DFT results

[PBEsol] GdCoBC (Cc): mean shortest distance from C to any other atom = 1.502 angstrom, mean shortest distance from B to any other atom = 1.502 angstrom
[r2SCAN] Ta2Mo4BC3 (Amm2, No. 38): mean shortest distance from C to any other atom = 2.263 angstrom